Task: estimate the r²SCAN on HSE06 geometries result for B on Ga's site next to Sc on Ga's site in wurtzite GaN (P63mc) (charge +1, spin 1/2, about Cs symmetry, nucleus: N with 3 Ga at 1.94 to 1.96 Å, with the most spin).
Answer: quadrupole coupling eQVzz/h of ¹⁴N 4.02 MHz and net spin on the atom (in its Voronoi cell) 0.785 electrons

Task: estimate the r²SCAN on HSE06 geometries result for Zn on Al's site in wurtzite AlN (P63mc) (charge +1, spin 1, about Cs symmetry, nucleus: N with 3 Al at 1.86 to 1.91 Å and 1 Zn at 1.92 Å, 3.27 Å from the atom with the most spin, mean of 2 alike).
Answer: quadrupole coupling eQVzz/h of ¹⁴N 1.57 MHz and net spin on the atom (in its Voronoi cell) 0.172 electrons